Ag2CuAl2(11-20) (space group R3m, no. 160), t_film = 8.6 Å
functional: HISS
calculated electronic band gap: 0.0 eV